r2SCAN run on Ce4NS3Cl3 in No. 36 finished: theoretical minimum vertical gap between the valence and conduction bands = 0.81 eV
r2SCAN+rVV10 run on HgGa4As4Se in No. 160, 600 K finished: lattice thermal conductivity κL of an individual 100 nm crystallite along the a axis = 2.2 W/m-K, grain-interior phonon thermal conductivity parallel to b at 100 nm grain size = 2.2 W/m-K, intragrain lattice thermal conductivity along c for a grain size of 100 nm = 0.56 W/m-K
r2SCAN run on LaVO4 in No. 125 finished: 1D u_rms(La) at 298 K = 0.072 Å, 1D u_rms(V) at 298 K = 0.072 Å, 1D u_rms(O) at 298 K = 0.091 Å
r2SCAN run on KGe3TaO9 in No. 188 (remark: signs depend on the cell's orientation) finished: d22 coefficient = -0.7 pC/N
r2SCAN run on IrWO6 in No. 14, 600 K finished: cutoff frequency for 50% of the phonon heat transport in 100 nm grains = 97 cm-1, cutoff frequency for 90% of the phonon heat transport in 100 nm grains = 246 cm-1
r2SCAN+rVV10 run on HfTe5 in No. 63, 600 K finished: phonon frequency below which 50% of the heat is carried = 34 cm-1, phonon frequency below which 90% of the heat is carried = 95 cm-1
r2SCAN run on stannite-type Cu2ZnSnSe4 finished: vibrational free energy F_vib at T = 50 K = 25 meV per atom, vibrational free energy F_vib at T = 100 K = 20 meV per atom, vibrational free energy F_vib at T = 200 K = -3 meV per atom, vibrational free energy F_vib at T = 298 K = -38 meV per atom, vibrational free energy F_vib at T = 600 K = -187 meV per atom, vibrational free energy F_vib at T = 1000 K = -445 meV per atom
r2SCAN run on MgHfIrAl in No. 216 finished: max. phonon frequency = 374 cm-1, highest long-wavelength LO phonon frequency ωLO = 343 cm-1, average phonon frequency = 205 cm-1, Debye temperature from the first moment of the phonon density of states = 393 K, max. phononic bandgap width = 24 cm-1, E_ZPE = 38.1 meV per atom
HSE06+SOC run on Cs2Al2O(PO4)2 in P-1, electrons finished: Seebeck coefficient S at T = 900 K and doping concentration 1e+18 cm⁻³ = -536 uV/K, Seebeck coefficient S at T = 900 K and doping concentration 1e+19 cm⁻³ = -339 uV/K, Seebeck coefficient S at T = 900 K and doping concentration 1e+20 cm⁻³ = -157 uV/K
r2SCAN run on Ba2LaAg5S6 in No. 12 finished: static dielectric constant = 14.1
r2SCAN and r2SCAN+rVV10 run on Sr2MgP2 in No. 36 finished: maximum Pockels coefficient r_max = 1.52 pm/V, (n³r)_max = 26.5 pm/V, largest n³r divided by the dielectric constant along the field = 1.98 pm/V
r2SCAN run on CdIn2S4 in Fd-3m, at 600 K finished: phonon frequency below which 50% of the heat is carried = 30 cm-1, phonon frequency below which 90% of the heat is carried = 101 cm-1
PBEsol+SOC run on La5BiTe4 in I4/mmm finished: λ = 0.32, proportion of the total e-ph coupling strength λ carried by the three lowest-lying branches = 13 %, superconducting transition temperature = 0.00 K, Tc (anisotropic) = 0.00 K, Sommerfeld constant γ including the electron-phonon factor (1 + λ) = 18 mJ/(K² mol of formula units), N_↑(EF) + N_↓(EF) = 0.59 per eV per atom
r2SCAN run on Rb2Hg7 in P-3m1 finished: maximum phonon energy = 10 meV
r2SCAN+U run on AgMnPdO4 in No. 74, 300 K finished: lattice thermal conductivity κL of an individual 100 nm crystallite along the a axis = 3.7 W/m-K, grain-interior phonon thermal conductivity parallel to b at 100 nm grain size = 4.6 W/m-K, intragrain lattice thermal conductivity along c for a grain size of 100 nm = 2.3 W/m-K
r2SCAN+U run on Sr3Mn2O6 in No. 139, 600 K finished: lattice thermal conductivity along the a axis = 3.4 W/m-K, b-axis lattice thermal conductivity = 3.4 W/m-K, lattice part of the thermal conductivity along c = 2.2 W/m-K
r2SCAN+rVV10 and r2SCAN run on RbSc5Te8 in No. 12 finished: hole polaron coupling constant (Froehlich alpha) = 0.803, hole-polaron binding energy Eb = 17 meV, m* (hole polaron) = 0.31 mₑ, average LO phonon energy = 22 meV
r2SCAN run on Cu3Mo2O9 in Pnma finished: average phonon frequency of the Cu atoms = 200 cm-1, average phonon frequency of the Mo atoms = 295 cm-1, average phonon frequency of the O atoms = 431 cm-1
r2SCAN run on SrSnS3 in No. 63, 600 K finished: lattice component of thermal conductivity (κl) = 1.9 W/m-K, κL (isotopically pure) = 1.9 W/m-K, lattice thermal conductivity of a polycrystal with 100 nm grains = 1.5 W/m-K, lattice thermal diffusivity = 1.1 mm²/s, volumetric heat capacity at constant volume = 1.76 MJ/(m³ K), heat-capacity-weighted anharmonic linewidth-to-frequency ratio in percent = 6.0
HSE06 run on Sr2CaWN4 in No. 31 finished: optical permittivity ε_opt = 4.39, refraction index = 2.10, birefringence Δn = 0.041, below-bandgap Fresnel reflectance = 0.125, electronic contribution to the polarizability = 18.8 Å³ per formula unit
HSE06+SOC run on CaMgO2 in No. 62, free carriers (electrons) finished: Seebeck coefficient S at T = 900 K and doping concentration 1e+18 cm⁻³ = -530 uV/K, Seebeck coefficient S at T = 900 K and doping concentration 1e+19 cm⁻³ = -334 uV/K, Seebeck coefficient S at T = 900 K and doping concentration 1e+20 cm⁻³ = -156 uV/K
r2SCAN run on SrTa2O6 in Pnma, at 300 K finished: lattice component of thermal conductivity (κl) = 5.1 W/m-K, κL (isotopically pure) = 5.2 W/m-K, lattice thermal conductivity of a polycrystal with 100 nm grains = 4.0 W/m-K, lattice thermal diffusivity = 2.1 mm²/s, volumetric heat capacity at constant volume = 2.42 MJ/(m³ K), heat-capacity-weighted anharmonic linewidth-to-frequency ratio in percent = 2.0
r2SCAN and HSE06 run on YbAgO2 in R-3m finished: optical permittivity ε_opt = 4.34, ionic permittivity = 4.57, refraction index = 2.08, birefringence Δn = 0.069, below-bandgap Fresnel reflectance = 0.124, electronic contribution to the polarizability = 7.95 Å³ per formula unit
HSE06+SOC run on LaMoN3 in No. 161 finished: electrical conductivity per relaxation time σ/τ of the undoped material at 900 K = 0.00014 ×10¹⁸ per Ω m s